Simulation summary

Task: estimate the HSE06 hybrid DFT result for a neutral Pt-on-Ni antisite (site 2 of 2) in PtNi6Ge (P-6m2) (24-atom cell, from the pure elements) (remark: doubtful: it includes the strain energy of another functional's geometry).
Answer: formation enthalpy 0.04 eV